First-principles data

Calculations on a (100)-oriented slab of AlCuCo (thickness ≈ 7 Å, In substituted for the outermost Al) with PBE yield a work function φ of 4.3 eV.